r2SCAN with HSE06's shift predicts that a-Ge–Sb–Te–Se (9 at.% Ge, 23 at.% Sb, 63 at.% Te and 5 at.% Se) (remark: a learned potential made the glass) has a real part of the refractive index at 1550 nm of 4.767.
r2SCAN with HSE06's shift predicts that a-Ge–Si–Te–Se (16 at.% Ge, 45 at.% Si, 20 at.% Te and 19 at.% Se) (remark: a learned potential made the glass) has a real part of the refractive index at 1550 nm of 3.355.
r2SCAN with HSE06's shift predicts that a-Ge–Te–S (21 at.% Ge, 35 at.% Te and 44 at.% S) (remark: a learned potential made the glass) has a real part of the refractive index at 1550 nm of 2.888.
r2SCAN with HSE06's shift predicts that a-AsTe (atomic ratio As:Te = 40:60) (remark: a learned potential made the glass) has a real part of the refractive index at 1550 nm of 4.500.